r2SCAN run on ruthenium (P6₃/mmc), (0001) cleavage with H occupying interstitial sites on the fracture plane, 7.9 H per nm² or 1 per 2 primitive cells of the plane, neutral cell, cut between atomic planes 2.13 Å apart finished: unrelaxed separation energy at an opening displacement of 0.25 Å = 0.413 J/m², unrelaxed separation energy at an opening displacement of 0.45 Å = 1.038 J/m², unrelaxed separation energy at an opening displacement of 0.52 Å = 1.273 J/m², unrelaxed separation energy at an opening displacement of 0.65 Å = 1.703 J/m², unrelaxed separation energy at an opening displacement of 0.9 Å = 2.469 J/m², unrelaxed separation energy at an opening displacement of 1.4 Å = 3.569 J/m²